DFT results

FeTa3S6 (space group P6322, No. 182), Mn atom occupying a Fe lattice site (Mn_Fe), sublattice concentration 1/4 by PBEsol+DMFT → largest lasting magnetic moment of any d shell in the paramagnetic regime 4.112 Bohr magnetons, largest unscreened (instantaneous) d-shell local moment 4.194 Bohr magnetons
MnPbAg2Cl6 (space group R-3, No. 148), neutral Cl self-interstitial (Cl_i), 30-atom simulation cell by PBEsol+DMFT → largest lasting magnetic moment of any d shell in the paramagnetic regime 4.858 Bohr magnetons, largest unscreened (instantaneous) d-shell local moment 4.872 Bohr magnetons
MoMnInScO6 (space group R3, No. 146) by PBEsol+DMFT → largest lasting magnetic moment of any d shell in the paramagnetic regime 4.792 Bohr magnetons, largest unscreened (instantaneous) d-shell local moment 4.814 Bohr magnetons
CrTiC (space group P-62m, No. 189), N atom occupying a C lattice site (N_C) (9-fold site), sublattice concentration 1/9 by PBEsol+DMFT → largest lasting magnetic moment of any d shell in the paramagnetic regime 0.591 Bohr magnetons, largest unscreened (instantaneous) d-shell local moment 1.980 Bohr magnetons
Co5Pt3Ni6 (space group P3m1) by PBEsol+DMFT → largest lasting magnetic moment of any d shell in the paramagnetic regime 1.350 Bohr magnetons, largest unscreened (instantaneous) d-shell local moment 1.817 Bohr magnetons
NiCo2 (space group I41/amd, No. 141), (001) surface, film thickness 5.2 Å by PBEsol+DMFT → largest lasting magnetic moment of any d shell in the paramagnetic regime 1.593 Bohr magnetons, largest unscreened (instantaneous) d-shell local moment 1.859 Bohr magnetons
VTaSi2As2 (space group P4mm, No. 99), Zr atom occupying a vanadium lattice site (Zr_V), sublattice concentration 1/4 by PBEsol+DMFT → largest lasting magnetic moment of any d shell in the paramagnetic regime 0.132 Bohr magnetons, largest unscreened (instantaneous) d-shell local moment 1.823 Bohr magnetons
V5Mn6Si (space group Cmmm) by PBEsol+DMFT → largest lasting magnetic moment of any d shell in the paramagnetic regime 0.230 Bohr magnetons, largest unscreened (instantaneous) d-shell local moment 1.866 Bohr magnetons, effective mass enhancement 1.311